DFT results

Task: estimate the r2SCAN+rVV10 result for Mg4MnSe2Te3 (Imm2) (remark: not the ground state).
Answer: maximum local spin moment 4.561 Bohr magnetons

Task: estimate the GGA-PBEsol result for Cd3Pt4Ga (I4/mmm).
Answer: elastic modulus C33 237.8 GPa, elastic modulus C44 62.92 GPa, Hill-averaged Poisson ratio 0.358, v_L (polycrystal) 4.042 km/s, polycrystalline shear wave velocity 1.902 km/s and elastic-constant Debye temperature T_D 252.2 K

Q: What does BEEF-vdW give for orthorhombic Zr2PdSi2 (Immm)?
A: The DOS within ~0.2 eV of E_F is 0.673 states/eV per atom.

Q: What does HSE give for tetragonal BaPdInAl2 (I4mm)?
A: The lowest Γ-point phonon frequency excluding acoustic modes (imaginary reported as negative) is 70.50 1/cm.

Q: What does r²SCAN give for β′-MoO3 (P21/c) (+4.5% shear strain between [010] and [001]) (remark: doubtful: the cell may not be fully relaxed)?
A: The lowest Γ-point phonon frequency excluding acoustic modes (imaginary reported as negative) is 51.41 1/cm and the ε_∞ (isotropic average) is 5.435.
Measurements on unstrained MoO3 (Pnma) find an electronic permittivity of 5.31.

Task: estimate the HISS result for trigonal LaCuS2 (P3m1) (under +0.75% shear between [0001] and [1-100]) (remark: without LO-TO splitting).
Answer: top zone-centre optical mode 319 1/cm

Task: estimate the GGA-PBEsol result for tetragonal WZnAl2 (I-4m2).
Answer: lowest Γ-point phonon frequency excluding acoustic modes (imaginary reported as negative) 136.6 1/cm

Q: What does GGA-PBEsol give for tetragonal CrWMo2Pt8 (I4/mmm) (remark: doubtful: the cell and its end members may not have kept one structure)?
A: The WMoPt4–CrMoPt4 mixing energy (P4/mmm endmembers as reference) is -9.173 meV per atom.